PBEsol on HSE06 geometries predicts that O-site S in MgO (charge state +3, total spin 1/2, approximate point group C1) (remark: this charge is never the stable one) has a combined contribution of all magnesium atoms to the net spin magnetisation of 0.03 electrons, a combined contribution of all oxygen atoms to the net spin magnetisation of 0.65 electrons and a combined contribution of all sulfur atoms to the net spin magnetisation of 0.32 electrons.